{"compound": "ZrSi₂", "space_group": "#63", "system": "Au impurity, rich limits set by the pure elements or spontaneous vacancies, ignoring other compounds", "method": "PBEsol on r²SCAN geometries", "remark": "the same calculation in r2SCAN missed its lab check", "Zr-rich equilibrium activation enthalpy of diffusion via V_Zr, with its most stable site as the zero of energy [eV]": 12.42, "Q (V_Si mechanism, equilibrium, Zr-rich, from the most stable site) [eV]": 1.66, "Q (V_Zr mechanism, equilibrium, Si-rich, from the most stable site) [eV]": 6.72, "Si-rich equilibrium activation enthalpy of diffusion via V_Si, with its most stable site as the zero of energy [eV]": 2.80}